Compound & Space group & Theory & Remark & Excess enthalpy over a mechanical mixture of C2/m SrN and C2/m SrP [meV per atom] \\
\hline
Sr4PN3 & Cm & r2SCAN+SOC & doubtful: the cell and its end members may not have kept one structure & 26.26 \\
Sr2PN & Cm & SOGGA & doubtful: the cell and its end members may not have kept one structure & 100.0 \\